Calculated properties

| Crystal | Method | Result |
|---|---|---|
| ScAuSn(110)/t-HfO2(100) heterointerface | r2SCAN+rVV10 with HSE06 band edges | valence band step from HfO2 to ScAuSn 4.23 eV; conduction band step from HfO2 to ScAuSn -1.92 eV |
| InP(110)/Cs2ZrCl6(110) heterointerface | r2SCAN+rVV10 with HSE06 band edges | valence band step from Cs2ZrCl6 to InP 3.03 eV; conduction band step from Cs2ZrCl6 to InP -0.509 eV |
| R-3m NiCl2(0001) on Fd-3m Si(111), fit 2 | r2SCAN+rVV10 with HSE06 band edges | valence band step from Si to NiCl2 -2.46 eV; conduction band step from Si to NiCl2 0.657 eV |
| Fm-3m PbS(100) on C2/m Ga2O3(100) | r2SCAN+rVV10 with HSE06 band edges | valence band step from Ga2O3 to PbS 2.91 eV; conduction band step from Ga2O3 to PbS -0.811 eV |
| ZnSe2(110)/hexagonal MoTe2(0001) heterointerface | r2SCAN+rVV10 with HSE06 band edges | valence band step from MoTe2 to ZnSe2 0.00813 eV; conduction band step from MoTe2 to ZnSe2 0.452 eV |
| PbTe(110)/t-ZrO2(100) heterointerface, coincidence cell 2 | r2SCAN+rVV10 with HSE06 band edges | valence band step from ZrO2 to PbTe 3.32 eV; conduction band step from ZrO2 to PbTe -1.99 eV |
| PtS2(0001)/rhombohedral GeTe(11-20) heterointerface | r2SCAN+rVV10 with HSE06 band edges | valence band step from GeTe to PtS2 -0.788 eV; conduction band step from GeTe to PtS2 -0.293 eV |
| trigonal Si3N4(10-10)/AlP(110) heterointerface | r2SCAN+rVV10 with HSE06 band edges | valence band step from AlP to Si3N4 -0.557 eV; conduction band step from AlP to Si3N4 3.32 eV |
| Fm-3m Li2O(111) on Fm-3m ZrO2(111) | r2SCAN+rVV10 with HSE06 band edges | valence band step from ZrO2 to Li2O 2.79 eV; conduction band step from ZrO2 to Li2O 4.46 eV |
| CaO2H2(0001)/TiO2(100) (P42/mnm) heterointerface | r2SCAN+rVV10 with HSE06 band edges | valence band step from TiO2 to CaO2H2 2.01 eV; conduction band step from TiO2 to CaO2H2 4.78 eV |
| Sc2Se3(001)/CuGaS2(110) heterointerface | r2SCAN+rVV10 with HSE06 band edges | valence band step from CuGaS2 to Sc2Se3 0.206 eV; conduction band step from CuGaS2 to Sc2Se3 -0.729 eV |
| CaO(100)/rhombohedral Al2O3(0001) heterointerface | r2SCAN+rVV10 with HSE06 band edges | valence band step from Al2O3 to CaO 1.95 eV; conduction band step from Al2O3 to CaO -0.935 eV |
| LiO(10-10)/AlInP2(100) [zincblende (110)] heterointerface | r2SCAN+rVV10 with HSE06 band edges | valence band step from AlInP2 to LiO -0.0365 eV; conduction band step from AlInP2 to LiO 2.14 eV |
| HfS2(0001)/CuGaS2(101) heterointerface | r2SCAN+rVV10 with HSE06 band edges | valence band step from CuGaS2 to HfS2 -1.03 eV; conduction band step from CuGaS2 to HfS2 -1.37 eV |
| P-4m2 InGaP2(100) [zincblende (110)] on F-43m GaP(110) | r2SCAN+rVV10 with HSE06 band edges | valence band step from GaP to InGaP2 0.207 eV; conduction band step from GaP to InGaP2 -0.225 eV |
| Ca2SnO4(111)/CuInS2(101) heterointerface | r2SCAN+rVV10 with HSE06 band edges | valence band step from CuInS2 to Ca2SnO4 -2.47 eV; conduction band step from CuInS2 to Ca2SnO4 0.814 eV |